Simulation summary

r²SCAN ΔSCF gives a Ti atom (bonded to 5 N at 1.94 to 2.15 Å; 2.3 Å from the defect's centre; in the electrode's outer plane) at an O vacancy (2.0 Å into the monoclinic HfO2(010) from the electrode's outer plane) in a stack of TiN(001)/m-HfO$_{2}$(010)/TiN(001) stack with 3.7 extra O atoms per nm² (remark: atoms' shifts narrowly missed their lab check; one small model of the interface; a lower structure may be missing) a XPS binding-energy shift of Ti 2p from the same atom's defect-free value of -0.59 eV.

r²SCAN ΔSCF predicts that an Al-for-Ti substitution paired with a F-for-O substitution in anatase TiO$_{2}$ (I4$_{1}$/amd) (charge 0, atom: Ti with 5 O at 1.83 to 1.98 Å and 1 F at 2.09 Å, 2.1 Å from the defect) (remark: such values missed their lab check, which had only other elements) has a Ti 2p core-level shift (CLS) referenced to the ideal bulk crystal of 0.03 eV, an initial-state term of ΔE$_{B}$(Ti 2p) (defective minus perfect crystal) of -0.02 eV and a final-state relaxation contribution to the Ti 2p BE shift from the perfect-lattice value of 0.05 eV.